Relaxed structures from a DFT study of Sr on Hf's site next to W on Hf's site in HfO2 (P21/c)

They can include metastable forms, forms that only their symmetry keeps from distorting, and reference structures, such as a clean host or a free molecule. Many lattices were held, and may come from another functional. Learned potentials proposed many of the starting structures, and made any amorphous part.

A supercell with the defect (46 Hf, 96 O, 1 Sr and 1 W atoms, charge +1, net moment 1 μB), relaxed in HSE06:
144
Lattice="-4.2489 10.3633 -5.2169 4.2489 10.3633 5.2169 11.0918 -5.1816 -5.2374" pbc="T T T"
Sr 7.84 5.273 -8.96
O 6.075 6.592 -7.843
O 6.523 3.711 -7.666
O 6.712 9.055 -7.739
O 8.506 11.228 -7.096
O 8.484 0.869 -7.039
O 3.341 6.025 -7.032
Hf 5.097 4.97 -6.758
O 8.553 6.076 -6.832
Hf 5.101 10.125 -6.761
Hf 7.27 2.346 -6.304
Hf 7.293 7.538 -6.298
Hf 2.226 7.555 -6.338
O 9.029 -1.704 -6.032
O 9.014 3.439 -6.035
O 3.897 3.471 -5.999
O 3.924 8.627 -6.039
O -1.238 8.663 -6.011
O 9.03 8.671 -6.033
O 10.867 -3.836 -5.454
O 0.649 6.421 -5.366
O 5.726 11.615 -5.355
O 5.729 1.247 -5.336
O 10.85 1.246 -5.34
O 5.731 6.425 -5.287
O 10.909 6.458 -5.337
O 10.853 11.564 -5.339
O 0.59 11.677 -5.334
O 6.219 3.919 -5.077
O 1.118 9.114 -5.144
O 6.209 9.107 -5.119
O 8.039 12.049 -4.459
O 2.934 12.081 -4.45
O 8.04 1.713 -4.405
O 2.923 6.908 -4.417
O 8.021 6.95 -4.363
O -1.94 12.295 -4.398
Hf -0.408 7.859 -4.251
Hf 4.657 13.164 -4.16
Hf 9.726 13.156 -4.15
Hf 9.801 -2.42 -4.135
Hf 4.655 2.803 -4.142
Hf 9.739 2.805 -4.127
Hf 4.648 7.99 -4.143
Hf 9.753 7.997 -4.141
W -0.448 13.258 -4.131
Hf 6.889 0.19 -3.704
Hf 11.943 0.227 -3.724
Hf 1.789 5.383 -3.698
Hf 6.869 5.41 -3.692
Hf 12.001 5.408 -3.688
Hf 1.744 10.609 -3.74
Hf 6.862 10.572 -3.707
Hf 11.984 10.57 -3.701
Hf 6.88 15.757 -3.715
O 8.617 -0.888 -3.423
O 3.479 4.3 -3.386
O 8.593 4.333 -3.437
O 3.449 9.507 -3.439
O 8.585 9.493 -3.417
O 3.467 14.67 -3.428
O 8.57 14.669 -3.427
O -1.106 9.527 -3.325
O 10.425 1.326 -2.751
O 0.194 11.915 -2.849
O 5.32 1.324 -2.727
O 0.231 6.543 -2.727
O 5.292 6.526 -2.708
O 10.42 6.513 -2.742
O 10.413 11.634 -2.749
O 5.294 11.691 -2.746
O 5.301 16.877 -2.745
O 5.792 -1.343 -2.519
O 10.876 3.841 -2.507
O 0.69 3.851 -2.496
O 5.785 3.854 -2.459
O 5.759 9.031 -2.511
O 10.908 9.018 -2.521
O 0.642 14.248 -2.513
O 5.78 14.196 -2.517
O 0.727 9.134 -2.439
O 7.62 0.847 -1.815
O 2.496 0.876 -1.779
O 2.506 6.031 -1.798
O 7.599 6.043 -1.79
O 12.737 6.068 -1.839
O 2.448 11.241 -1.84
O 7.613 11.238 -1.828
O 2.503 16.404 -1.794
Hf 4.197 10.163 -1.557
Hf 4.241 15.317 -1.561
Hf 4.216 -0.207 -1.543
Hf -0.911 4.957 -1.522
Hf 4.247 5.005 -1.541
Hf 9.332 4.976 -1.537
Hf 9.334 10.147 -1.55
Hf -0.885 15.347 -1.477
Hf -0.925 10.161 -1.354
Hf 6.464 2.348 -1.116
Hf 1.316 2.398 -1.128
Hf 11.547 2.371 -1.109
Hf 1.336 7.527 -1.054
Hf 6.448 7.571 -1.089
Hf 11.566 7.561 -1.094
Hf 6.454 12.738 -1.094
Hf 1.356 12.776 -1.07
Hf 1.282 17.939 -1.101
O 3.145 3.446 -0.76
O 8.143 3.465 -0.823
O 13.173 3.505 -0.816
O 8.156 8.647 -0.811
O 3.022 8.651 -0.811
O 3.059 13.827 -0.818
O 4.898 6.422 -0.103
O 9.993 6.444 -0.132
O 4.874 11.622 -0.145
O 0.11 19.315 -0.043
O 0.294 3.926 0.115
O 10.445 3.923 0.097
O 5.338 9.113 0.086
O 10.475 9.105 0.09
O 0.266 14.278 0.115
O 5.36 14.294 0.104
O 5.287 3.882 0.204
O 0.231 9.091 0.159
O 2.094 6.862 0.778
O 7.181 6.933 0.812
O 12.31 6.894 0.779
O 2.102 12.081 0.791
O 7.181 12.084 0.8
O 2.043 17.325 0.824
Hf 3.796 8.001 1.072
Hf 8.914 7.994 1.068
Hf 3.807 13.169 1.069
Hf 6.009 10.575 1.505
Hf 6.035 5.44 1.554
O 2.723 4.277 1.725
O 2.607 9.473 1.815
O 7.733 9.502 1.809
O 2.644 14.697 1.794
O 4.437 6.538 2.501
O 4.471 11.707 2.454
O 4.938 9.043 2.673
Hf 3.352 10.138 3.691
